DFT results

crystal, system, theory, remark, "log10 of the net rate per site in s⁻¹, ignoring competing reactions (150 °C)", "log10 of the net rate per site in s⁻¹, ignoring competing reactions (250 °C)", "log10 of the net rate per site in s⁻¹, ignoring competing reactions (350 °C)"
clean (0001) surface of ruthenium, "reaction HfI4 → HfI4* (between the inhibitors) at a full inhibitor layer of 3-hexyne (bound by hexyne → C6H9* + ½ H2; 3.2 per nm²), less one molecule per cell,, 1.57 nm² cell, gas at 10 Pa", transition-state theory on r²SCAN+rVV10, "not checked against measurements; from a constrained structure, not a true saddle; the inhibitors move aside, over an unknown barrier; the top may be a constrained point on the way into the layer; with estimated vibrations", 0.5, 0.2, 0.1